Calculated properties

Crystal & Space group & System & Functional & Remark & Result \\
\hline
cubic BAs & F-43m & interstitial Ti, charge +1, 3 unpaired electrons, no free-carrier scattering & HSE06 (partly with r2SCAN force constants) + T-matrix and Boltzmann transport & the same calculation in r2SCAN missed its lab check on dopants that give free carriers; leaves out scattering by the defect's spin or reorientation & defect concentration giving Δκ$_{L}$/κ$_{L}$,0 = −10% at 300 K 2.5e+17 cm^-3; defect concentration giving Δκ$_{L}$/κ$_{L}$,0 = −50% at 300 K 2.7e+18 cm^-3 \\
hydroxylated α-Al$_{2}$O$_{3}$(0001) surface with 15.3 bridging OH groups per nm² & - & surface O atom (bonded to H and 2 Al, and to Ta of the adsorbate; donating 2 H bonds to O; level with the adsorbate-free surface's top heavy atom) beside the adsorbed product of the step O-H* + O-TaCl4* → (O)2TaCl3* + HCl (earlier: TaCl5 binds at O-H and loses Cl as HCl), coverage = 0.73/nm2 & r2SCAN on r2SCAN+rVV10 geometries & the product may have lower forms & ground-state q$_{Bader}$(O) -1.48 e; final-state Bader charge of O, including the core-hole charge -0.93 e \\
bare β-Ga2O3(010) & - & reacted MoF6 (split into F4Mo (on Ga and O) and 2 × F (on Ga)), coverage 0.73 per nm² & r2SCAN on r2SCAN+rVV10 geometries & the surface is metastable, as it has a lower form; other products may be lower & vacuum-level shift upon adsorption (vs. the adsorbate-free surface) 0.49 eV \\
monoclinic zirconia & P2$_{1}$/c & Ir$_{\mathrm{Zr}}$ defect, charge -2, spin 1/2, about C1 symmetry, nucleus: O with 1 Ir at 1.99 Å and 3 Zr at 2.12 to 2.28 Å, 1.99 Å from the atom with the most spin & hybrid DFT (HSE06) & this charge is never the stable one & ¹⁷O A$_{iso}$ -4.27 MHz; axial component of the ¹⁷O hyperfine tensor, (A∥ − A$_{iso}$)/2 -9.65 MHz; ¹⁷O NQCC -2.53 MHz; electric field gradient asymmetry parameter 0.78; atomic spin population (Voronoi partitioning) 0.063 electrons; PAW-sphere s spin population of the atom 0.001 electrons \\
Cp/Ir(100) & - & 1.86 nm² surface supercell & rev-vdW-DF2 & - & work function Φ at 0.5 nm⁻² 5.22 eV; average net Bader charge on each adsorbate at 0.5 nm^-2 -0.10 e; work function Φ at 1.1 nm⁻² 4.74 eV; average net Bader charge on each adsorbate at 1.1 nm^-2 -0.15 e; work function Φ at 1.6 nm⁻² 4.36 eV; average net Bader charge on each adsorbate at 1.6 nm^-2 -0.20 e \\
ligand-exchange equilibrium [Zn(H$_{2}$O)$_{6}$]²⁺ + C$_{4}$H$_{13}$N$_{3}$ ⇌ [Zn(C$_{4}$H$_{13}$N$_{3}$)(H$_{2}$O)$_{3}$]²⁺ + 3 H$_{2}$O in water & - & ligand, in any protonation state: diethylenetriamine & ωB97M-V/SMD//B3LYP-D4 with 12 explicit outer waters plus a DLPNO-CCSD(T) correction found without them & the same calculation in ωB97M-V/SMD missed its lab check; the method's mean absolute error on like measurements is 2.3 log units & log10 of the complex formation constant at 25 °C 13.7 \\
anatase TiO2 & I41/amd & N on O's site, net spin 1 μB at charge 0 and 0 μB at charge -1 & hybrid DFT (HSE06) & one charge is never the lowest (negative U); the host also self-traps holes; such barriers missed their lab check, and real ones can be far lower & classical activation energy for hole capture at charge -1, from the CC diagram 0.09 eV; Marcus activation energy for hole capture by the defect in charge state -1 0.07 eV \\
bare β-Si$_{3}$N$_{4}$ (10$\bar{1}$0) surface & - & Si atom (in Cl2Si; bonded to 2 Cl, and to 2 N of the surface) of reacted SiCl4 (split into Cl2Si (on N) and 2 × Cl (on Si)), coverage = 0.76/nm2 & HSE06 ΔSCF on r2SCAN+rVV10 geometries & not checked against measurements; other products may be lower & silicon 2p3/2 core-electron binding energy shift (ΔCEBE) from Si bonded to 4 Cl in gaseous SiCl$_{4}$ -1.69 eV \\
fluorinated monoclinic HfO2(-111), with 18.3 F per nm², after adding 3.1 HF per nm² & - & one impact of a neutral 25 eV Ar atom, incident along the normal, on a line that passes 1.60 Å from F 2.5 Å below the top and 0.76 Å from F 3.6 Å below the top, slab at 0 K, at the moment of the greatest force on the projectile & r2SCAN molecular dynamics & the total energy wasn't well conserved; one trajectory, not a mean & instantaneous projectile kinetic energy 8.91 eV \\
wurtzite ZnO & P63mc & Mo on Zn's site, charge +3, spin 1/2, about Cs symmetry, nucleus: O with 1 Mo at 1.96 Å and 3 Zn at 2.09 to 2.13 Å, 1.96 Å from the atom with the most spin & r2SCAN on HSE06 geometries & - & ¹⁷O NQCC 1.47 MHz; atomic spin population (Voronoi partitioning) 0.061 electrons \\
N* on Ru(0001) with 9.8 pre-adsorbed O* per nm² & - & 1.02 nm² surface supercell & rev-vdW-DF2 & - & adsorbate net charge from Bader charge analysis -0.74 e; work function shift upon adsorption 0.14 eV; highest harmonic vibrational frequency of the adsorbate 583 cm^-1 \\
alpha-quartz silica & P3$_{2}$21 & Al$_{\mathrm{Si}}$-V$_{\mathrm{O}}$, M$_{tot}$ = 0 μ_B at q = +1, M$_{tot}$ = 1 μ_B at q = 0, metastable state at q = +1 & hybrid DFT (HSE06) & it has rearranged away from the named sites; one charge is never the lowest (negative U); other motions may carry the capture; the carrier changes its orbital on the way; one vibration describes it poorly; such barriers missed their lab check, and real ones can be far lower & Marcus-theory energy barrier to electron capture, initial charge +1 0.11 eV \\
initial complex formed between Al(CH$_{3}$)$_{2}$Cl and CH$_{3}$CH$_{2}$OH in the gas phase before protolytic cleavage to Al(CH$_{3}$CH$_{2}$O)(CH$_{3}$)Cl and CH$_{4}$ & - & in the singlet electronic state & r2SCAN-D4//ωB97X-D3(BJ) & not checked against measurements & enthalpy relative to the separated reactants at 298 K -100.8 kJ/mol \\
bare tetragonal SrTiO3(001), SrO-ended & - & ordered monolayer of the alcohol C4H10O (R-OH → RO* + H*, R = butyl, H* on a surface anion) & BEEF-vdW on rev-vdW-DF2 geometries & not checked against measurements; a small difference, which magnifies errors & reaction energy ΔE$_{r}$ per molecule inserted into the monolayer (from 3.30 to 4.95 molecules/nm², negative if downhill) -1.1 eV \\
gaseous BiMe3 & - & name: trimethylbismuth & binary-encounter-Bethe (BEB) theory on G0W0 levels//ωB97X-D3(BJ) & not checked against measurements & electron energy E$_{max}$ at peak ionization cross section 63 eV \\
rhodium silicide & Pnma & diffusion of interstitial carbon & PBEsol on rescaled r2SCAN geometries & not checked against measurements & classical migration barrier in the [100] direction (no zero-point correction) 1.14 eV; E$_{m}$ along [100] (incl. r2SCAN ZPE) 1.11 eV \\
gaseous HiPr-amd & - & name: N,N'-diisopropylacetamidine & G0W0@ωB97X-D3(BJ)//ωB97X-D3(BJ) & not checked against measurements & binding energy of the occupied level numbered 19 from the HOMO, degenerate sets counted once 22.2 eV; binding energy of the occupied level numbered 20 from the HOMO, degenerate sets counted once 23.2 eV; binding energy of the occupied level numbered 21 from the HOMO, degenerate sets counted once 23.8 eV; binding energy of the occupied level numbered 22 from the HOMO, degenerate sets counted once 24.8 eV; binding energy of the occupied level numbered 23 from the HOMO, degenerate sets counted once 27.0 eV; binding energy of the occupied level numbered 24 from the HOMO, degenerate sets counted once 29.2 eV \\
gas-phase PtF$_{6}$···Al(CH$_{3}$)$_{2}$Cl adduct formed prior to ligand exchange to PtClF$_{5}$ and Al(CH$_{3}$)$_{2}$F & - & in the S = 1 spin state & ωB97X-D3(BJ) & - & Pt-F bond length (bond that breaks during the reaction) 2.02 Å; Mayer bond order (MBO) of the Pt–F bond cleaved during the reaction 0.39; Al-Cl bond length (bond that breaks during the reaction) 2.10 Å; Mayer bond order (MBO) of the Al–Cl bond cleaved during the reaction 1.20; Pt–Cl distance (bond formed in the reaction) 4.25 Å; Pt-Cl Mayer bond order (bond formed by the reaction) 0.00 \\
symmetric Σ7 (321)[$\bar{1}$11] tilt grain boundary in RuAl (CsCl structure) decorated with Cu on Al sites & - & solute coverage of 1.0 nm⁻² & LAK + Landauer transport & the same calculation in r2SCAN missed its lab check on pure metals' clean boundaries; may not be converged & added area-specific resistance vs. the undoped boundary -0.060 fΩ m²; resistance–area product (RA) 1.12 fΩ m²; average probability of electron reflection 60.5 %; ballistic Landauer conductance per unit area 0.5388 ×10¹⁵ S/m² \\
TiCpCl3 adsorbed on Al-terminated Al3Ti(110) precovered with 7.1 CH3 per nm² & - & 1.4 nm² surface supercell & RPBE//rev-vdW-DF2 & the same calculation in rev-vdW-DF2 missed its lab check on clean surfaces; an adsorbed state may be short-lived; the layer has a lower arrangement that the search missed; the layer is metastable & chemisorption or physisorption energy (negative if bound) 0.15 eV \\
C replacing O, plus added H, near the interface of an amorphous Al$_{2}$O$_{3}$ layer on amorphous In$_{3}$GaZn$_{2}$O$_{8}$ & - & z = 0.3 Å into amorphous Al$_{2}$O$_{3}$, with z = 0 at interface 1 & HISS & one site in one model; includes a wider rearrangement of the stack; its depth differs with its charge; not checked against measurements & binding energy with respect to atomic H (positive = exothermic binding), q = +3 → +3 4.53 eV; binding energy with respect to atomic H (positive = exothermic binding), q = +1 → +1 4.04 eV \\
amorphous In-Ga-Zn-O (In:Ga:Zn = 3:1:1) & - & O atom (bonded to 1 In, 1 Ga and 1 Zn at 1.84 to 2.12 Å), pristine structure from quench run 6 & r2SCAN with semicore states & such values missed their lab check; a learned potential made the glass & ¹⁷O quadrupolar coupling constant C_Q 4.57 MHz \\
zinc-blende ZnS & - & S$_{\mathrm{Zn}}$ defect, charge +1, Cs but nearly C2v symmetry, local vibrational mode: the 2nd highest of 3, an asymmetric S-S-S stretch & DFT (r2SCAN) & may lie within the host's longitudinal optical band & kinetic energy distribution (KED) fraction for the S atom in the defect 0.30; E$_{kin}$(atom)/E$_{kin}$(mode) for S at 2.13 Å from the defect S (larger ratio of 2 such atoms) 0.12; E$_{kin}$(atom)/E$_{kin}$(mode) for S at 2.13 Å from the defect S (smaller ratio of 2 such atoms) 0.10; squared amplitude of the normalised mass-weighted eigenvector on a nearby S atom (highest value among 3 such atoms) 0.06; fractional contribution of a nearby sulfur atom to the kinetic energy of the mode (2nd highest of 3 such contributions) 0.03; squared amplitude of the normalized mass-weighted eigenvector on a nearby S atom (3rd largest value among 3 such atoms) 0.02 \\
the reaction CoCp(CO)2* → CoCp(CO)* + CO* on Co/Si-terminated CoSi(100) precovered with 5.1 I per nm² & - & 1.56 nm² cell & r2SCAN+rVV10//rev-vdW-DF2 & the same calculation in rev-vdW-DF2 missed its lab check on clean surfaces' barriers; the energy of spin polarization is rev-vdW-DF2's; the slab's lower magnetic state isn't used & forward activation barrier from the adsorbed reactant 0.61 eV; saddle-point energy with respect to the gaseous reactant -0.05 eV; ΔE$_{a}$,app (covered − clean), with gas-phase reference states 2.12 eV \\